Simulation summary

- InGa₃N₂As₂ (Cm), (010) surface, 3.6 Å thick: HSE03 valence band maximum below the vacuum level 5.67 eV
- Cu₂ZnI₄ (I4̄2m): r²SCAN ΔE_f -0.55 eV per atom
- CsBr₃ (Pnma), (010) surface, 13.1 Å thick: r²SCAN conduction band minimum below the vacuum level 3.85 eV
- CsLuTe₂ (P6₃/mmc), (112̄0) surface, 11.0 Å thick: r²SCAN valence band maximum below the vacuum level 4.16 eV
- CuZnBi, Sn substitutional on Bi in a sheet, 1-in-8 replacement: r²SCAN unit-cell edge length a 3.245 Å, lattice constant b 3.818 Å, thickness excluding van der Waals radii 6.488 Å, average distance from the dopant site to its 6 nearest neighbors 2.965 Å, per-atom area change ΔA/A_0 -1.484 %
- LaPdAuSn2 (P21/m), (010) surface, 6.9 Å film: PET-OMat-S (machine-learned potential) surface energy γ 0.79 J/m²
- In₅Ga₂As₂Sb₅ (Cm), Mg substitutional on In (site 3 of 5), 1-in-15 replacement: rev-vdW-DF2 electronic density of states near the Fermi level (within about 0.4 eV) 0.137 states/eV per atom
- Au₂SeCl₂ (P1̄): TM (remark: doubtful: it includes the strain energy of another functional's geometry) ΔE_f -0.20 eV per atom
- ScAgZn₂ (F4̄3m), (110) surface, 9.0 Å thick: HSE03 (remark: doubtful: it includes the strain energy of another functional's geometry) surface energy γ 1.12 J/m²
- W₃MoSSe₇ (Pm), neutral W on the Se site (site 4 of 7), 24-atom supercell, referenced to the pure elements: HSE (remark: doubtful: it includes the strain energy of another functional's geometry) energy of formation 6.30 eV
- SrMg₂InGe (I4mm), neutral Sr monovacancy, 25-atom supercell: WC electronic density of states near the Fermi level (within about 0.4 eV) 0.274 states/eV per atom
- NaZrS₂ (R3̄m), (112̄0) surface, 7.2 Å thick: HSE (remark: doubtful: it includes the strain energy of another functional's geometry) surface energy γ 0.76 J/m²
- PtNi₂Ag₃O₆ (C2/m), (010) surface, 9.0 Å thick: HSE max. atomic spin moment m_s 1.610 μ_B
- Hf₂TaAu (P4/mmm): GGA-PBEsol (remark: doubtful: it relaxed to a cell whose proportions differ from the given one's by over 8%) electronic density of states near the Fermi level (within about 0.4 eV) 0.946 states/eV per atom
- ScHf₂Zn₉ (C2/m), (100) surface, 12.5 Å thick: MS0 work function 4.07 eV
- ZrPdHg₂ (P4/mmm): r²SCAN (remark: doubtful: two programs disagree under PBEsol) excess enthalpy over a mechanical mixture of P4/mmm ZrHg and P4/mmm PdHg 48.89 meV/atom